DFT results

Calculations on AuAl (space group P21/m) (stoichiometric crystal, cell with β = 92°) with r2SCAN + transition-state theory with r2SCAN vibrations (remark: this method missed its lab check on diffusion in compounds; a lower path may exist) yield a Arrhenius activation energy at 300 °C of the net-transport (not tracer) diffusivity of Al (across (100)) of 1.69 eV, a log10 of the net-transport (not tracer) diffusivity of Al in cm²/s at 100 °C (across (100)) of -23.2, a log10 of the net-transport (not tracer) diffusivity of Al in cm²/s at 300 °C (across (100)) of -15.3, a log10 of the net-transport (not tracer) diffusivity of Al in cm²/s at 400 °C (across (100)) of -13.1, a pre-exponential factor D0 for net-transport (not tracer) diffusion of Al across (100) of 0.3 cm²/s and an activation volume of the net-transport (not tracer) diffusivity of Al (across (100)) of 0.83 atomic volumes.
With r2SCAN + transition-state theory with r2SCAN vibrations, we obtain for Al4Ca (space group I4/mmm) (0.2 at.% excess Ca) (remark: this method missed its lab check on diffusion in compounds; a lower path may exist) a local Arrhenius slope −kB ∂ln D/∂(1/T) at 300 °C for net-transport, non-tracer D of Al within the basal plane of 0.46 eV, a base-10 logarithm of the in-plane (basal) diffusion coefficient of Al for net transport rather than tracer motion, in cm²/s, at 100 °C of -10.3, a base-10 logarithm of the in-plane (basal) diffusion coefficient of Al for net transport rather than tracer motion, in cm²/s, at 300 °C of -8.1, a base-10 logarithm of the in-plane (basal) diffusion coefficient of Al for net transport rather than tracer motion, in cm²/s, at 400 °C of -7.5, a D0 of Al for net transport (not tracer), ⟂ c of 8e-05 cm²/s and an activation volume for net-transport (non-tracer) diffusion of Al in the basal plane of -0.07 atomic volumes.
With PBEsol + transition-state theory with r2SCAN vibrations, we obtain for orthorhombic Cu3Al intermetallic (space group Pmmn) (Cu-rich by 0.2 at.%, lattice parameter a smaller than b) (remark: the same calculation in r2SCAN missed its lab check on diffusion in compounds; leaves out a mechanism that could be faster; a lower path may exist) an Ea of the net-transport (non-tracer) diffusivity of Al along b at 300 °C of 2.58 eV, a log₁₀ of the b-axis Al diffusivity for net mass transport (not the tracer diffusivity) in cm²/s at 100 °C of -32.7, a log₁₀ of the b-axis Al diffusivity for net mass transport (not the tracer diffusivity) in cm²/s at 300 °C of -21.6 and a log₁₀ of the b-axis Al diffusivity for net mass transport (not the tracer diffusivity) in cm²/s at 400 °C of -18.3.
Calculations on tetragonal copper dialuminide (CuAl2) (space group I4/mcm) (0.2 at% Cu above stoichiometry) with PBEsol + transition-state theory with r2SCAN vibrations (remark: the same calculation in r2SCAN missed its lab check on diffusion in compounds; a lower path may exist) yield an activation energy for net-transport (non-tracer) diffusion of Al along the c axis at 300 °C of 1.67 eV, a base-10 logarithm of the net-transport diffusion coefficient of aluminum along [001], as distinct from its tracer value, in cm²/s at 100 °C of -25.2, a base-10 logarithm of the net-transport diffusion coefficient of aluminum along [001], as distinct from its tracer value, in cm²/s at 300 °C of -17.3 and a base-10 logarithm of the net-transport diffusion coefficient of aluminum along [001], as distinct from its tracer value, in cm²/s at 400 °C of -15.1.
Calculations on orthorhombic Ni5Al3 intermetallic (space group Cmmm) (Al-rich by 0.2 at.%, lattice parameter a smaller than b) with RPBE + transition-state theory with r2SCAN vibrations (remark: the same calculation in r2SCAN missed its lab check on diffusion in compounds; a lower path may exist) yield an activation energy for net-transport (non-tracer) diffusion of Al along the c axis at 300 °C of 2.60 eV, a base-10 logarithm of the net-transport diffusion coefficient of aluminum along [001], as distinct from its tracer value, in cm²/s at 100 °C of -35.9, a base-10 logarithm of the net-transport diffusion coefficient of aluminum along [001], as distinct from its tracer value, in cm²/s at 300 °C of -24.3 and a base-10 logarithm of the net-transport diffusion coefficient of aluminum along [001], as distinct from its tracer value, in cm²/s at 400 °C of -20.8.
With PBEsol + transition-state theory with r2SCAN vibrations, we obtain for HfAl (space group Cmcm) (0.2 at.% excess Al) (remark: the same calculation in r2SCAN missed its lab check on diffusion in compounds; a lower path may exist) an Ea of the net-transport (non-tracer) diffusivity of Al along b at 300 °C of 3.96 eV, a log₁₀ of the b-axis Al diffusivity for net mass transport (not the tracer diffusivity) in cm²/s at 100 °C of -54.6, a log₁₀ of the b-axis Al diffusivity for net mass transport (not the tracer diffusivity) in cm²/s at 300 °C of -35.9 and a log₁₀ of the b-axis Al diffusivity for net mass transport (not the tracer diffusivity) in cm²/s at 400 °C of -30.8.
Calculations on tetragonal tantalum trialuminide (Al3Ta) (space group I4/mmm) (D0_22 phase at stoichiometry) with PBEsol + transition-state theory with r2SCAN vibrations (remark: the same calculation in r2SCAN missed its lab check on diffusion in compounds; a lower path may exist) yield a local Arrhenius slope −kB ∂ln D/∂(1/T) at 300 °C for net-transport, non-tracer D of Al within the basal plane of 2.63 eV, a base-10 logarithm of the in-plane (basal) diffusion coefficient of Al for net transport rather than tracer motion, in cm²/s, at 100 °C of -36.8, a base-10 logarithm of the in-plane (basal) diffusion coefficient of Al for net transport rather than tracer motion, in cm²/s, at 300 °C of -24.4 and a base-10 logarithm of the in-plane (basal) diffusion coefficient of Al for net transport rather than tracer motion, in cm²/s, at 400 °C of -21.0.